Computed values

| Crystal | Symmetry | Theory | Result |
|---|---|---|---|
| Zr2CuAl | P4/mmm, No. 123 | r2SCAN | states at the Fermi level per eV per atom of its element (Zr 4d) 0.87; states at the Fermi level per eV per atom of its element (Cu 3d) 0.10; states at the Fermi level per eV per atom of its element (Al 3p) 0.12 |
| NaCdIn2 | Cmcm, No. 63 | r2SCAN | states at the Fermi level per eV per atom of its element (Cd 4d) 0.008; states at the Fermi level per eV per atom of its element (In 5s) 0.068; states at the Fermi level per eV per atom of its element (In 5p) 0.32 |
| rock-salt LuS | Fm-3m, No. 225 | r2SCAN | states at the Fermi level per eV per atom of its element (Lu 5d) 0.65; states at the Fermi level per eV per atom of its element (Lu 4f) 0.003; states at the Fermi level per eV per atom of its element (S 3p) 0.075 |
| La3MgN3 | P4/mmm, No. 123 | r2SCAN | states at the Fermi level per eV per atom of its element (La 5d) 0.47; states at the Fermi level per eV per atom of its element (La 4f) 0.055; states at the Fermi level per eV per atom of its element (N 2p) 0.15 |
| HfNi4Rh | F-43m, No. 216 | r2SCAN | states at the Fermi level per eV per atom of its element (Hf 5d) 0.43; states at the Fermi level per eV per atom of its element (Ni 3d) 0.78; states at the Fermi level per eV per atom of its element (Rh 4d) 0.87 |
| PdAuSe2 | R-3m | r2SCAN | states at the Fermi level per eV per atom of its element (Pd 4d) 0.67; states at the Fermi level per eV per atom of its element (Au 5d) 0.083; states at the Fermi level per eV per atom of its element (Se 4p) 0.49 |
| Pt6ZnBi | P4/mmm, No. 123 | r2SCAN | states at the Fermi level per eV per atom of its element (Pt 5d) 0.64; states at the Fermi level per eV per atom of its element (Zn 3d) 0.002; states at the Fermi level per eV per atom of its element (Bi 6s) 0.001; states at the Fermi level per eV per atom of its element (Bi 6p) 0.039 |
| Pd5CuAl4 | P4/mmm, No. 123 | r2SCAN | states at the Fermi level per eV per atom of its element (Pd 4d) 0.22; states at the Fermi level per eV per atom of its element (Cu 3d) 0.10; states at the Fermi level per eV per atom of its element (Al 3p) 0.31 |
| SrFe4As12 | Im-3, No. 204 | r2SCAN | states at the Fermi level per eV per atom of its element (Sr 4d) 0.040; states at the Fermi level per eV per atom of its element (Fe 3d) 0.24; states at the Fermi level per eV per atom of its element (As 4s) 0.004; states at the Fermi level per eV per atom of its element (As 4p) 0.043 |
| Mo12NiAl3 | Pmmm, No. 47 | r2SCAN | states at the Fermi level per eV per atom of its element (Mo 4d) 0.50; states at the Fermi level per eV per atom of its element (Ni 3d) 1.12; states at the Fermi level per eV per atom of its element (Al 3p) 0.12 |
| PdAgZn4 | C2/m, No. 12 | r2SCAN | states at the Fermi level per eV per atom of its element (Pd 4d) 0.15; states at the Fermi level per eV per atom of its element (Ag 4d) 0.033; states at the Fermi level per eV per atom of its element (Zn 3d) 0.005 |
| ZrMo2B4 | Immm, No. 71 | r2SCAN | states at the Fermi level per eV per atom of its element (Zr 4d) 0.42; states at the Fermi level per eV per atom of its element (Mo 4d) 0.76; states at the Fermi level per eV per atom of its element (B 2p) 0.10 |
| Hf2Rh5Ge | Pbam, No. 55 | r2SCAN | states at the Fermi level per eV per atom of its element (Hf 5d) 0.12; states at the Fermi level per eV per atom of its element (Rh 4d) 0.57; states at the Fermi level per eV per atom of its element (Ge 4s) 0.021; states at the Fermi level per eV per atom of its element (Ge 4p) 0.12 |
| LaNiPdGa | P-6m2, No. 187 | r2SCAN | states at the Fermi level per eV per atom of its element (La 5d) 0.64; states at the Fermi level per eV per atom of its element (La 4f) 0.095; states at the Fermi level per eV per atom of its element (Ni 3d) 0.47; states at the Fermi level per eV per atom of its element (Pd 4d) 0.18; states at the Fermi level per eV per atom of its element (Ga 4s) 0.041; states at the Fermi level per eV per atom of its element (Ga 4p) 0.63 |
| TiNiZn3 | Pm-3m | r2SCAN | states at the Fermi level per eV per atom of its element (Ti 3d) 1.02; states at the Fermi level per eV per atom of its element (Ni 3d) 0.44; states at the Fermi level per eV per atom of its element (Zn 3d) 0.010 |
| VRh2Zn | Pmmm, No. 47 | r2SCAN | states at the Fermi level per eV per atom of its element (V 3d) 0.78; states at the Fermi level per eV per atom of its element (Rh 4d) 0.41; states at the Fermi level per eV per atom of its element (Zn 3d) 0.006 |